Simulation summary

Task: estimate the PBE0-D4//rev-vdW-DF2 result for solid Tm(C2H12B2N)3(thf) (C2H12B2N has SMILES [BH3-][N+]([BH3-])(C)C) (molecular crystal, space group P21/c, 4 formula units per primitive cell) (remark: the same calculation in rev-vdW-DF2 missed its lab check on differences between like compounds; melting and decomposition are ignored; this method overstates metal-organics' vapor pressures, on average over tenfold).
Answer: log10(p$_{vap}$/Pa) at 25 °C -3.9, log10(p$_{vap}$/Pa) at 200 °C 4.1, log10(p$_{vap}$/Pa) at 250 °C 5.4, log10(p$_{vap}$/Pa) at 300 °C 6.4 and temperature giving 1 Torr saturation vapor pressure over the solid 413 K